With HSE12s, we obtain for the (100) surface of KHI2 (space group I4/mcm) (7.9 Å film) a theoretical smallest direct gap of 5.040 eV.